First-principles data

DFT-r2SCAN run on monoclinic BaRu2O8 (space group C2/m) finished: bulk modulus = 31 GPa
DFT-r2SCAN run on cubic Er10Mn13C18 (space group I-43m) finished: mean Bader charge (Er) = 1.80 e, mean Bader charge (Mn) = 0.59 e, mean Bader charge (C) = -1.42 e
r2SCAN+U shifted to the HSE06 gap run on monoclinic BaWF6 (space group C2/m) finished: computed onset above band gap = 3.38 eV, onset of direct absorption at 10 per μm = 6.73 eV, direct absorption at 589 nm = 0.00 per μm, efficiency of an ideal solar cell 0.5 μm thick by direct absorption = 2.3 %
DFT-r2SCAN run on tetragonal MnAl (manganese aluminum) (space group P4/nmm) finished: colour CIELAB (L*) = 78, colour CIELAB (a*) = 3, colour CIELAB (b*) = 4, colour CIELAB (C*) = 5
DFT-r2SCAN run on HfTiMoAu (space group P4mm) finished: shear modulus = 46.9 GPa, Young's modulus = 128 GPa, Poisson ratio = 0.37, density = 12.3 g/cm³, hydrostatic bulk modulus = 163 GPa, universal anisotropy index = 0.20
DFT-r2SCAN run on orthorhombic MgTaB4 (space group Immm) finished: mean Bader basin volume (Mg) = 4.6 Å³, mean Bader basin volume (Ta) = 12.3 Å³, mean Bader basin volume (B) = 9.5 Å³
r2SCAN+rVV10 run on Fr2AgAlCl6 (space group Fm-3m) finished: mean Bader charge (Fr) = 0.88 e, mean Bader charge (Ag) = 0.67 e, mean Bader charge (Al) = 2.46 e, mean Bader charge (Cl) = -0.82 e
DFT-r2SCAN run on orthorhombic Ti2IrGa (space group Cmmm) finished: formation energy = -0.72 eV/atom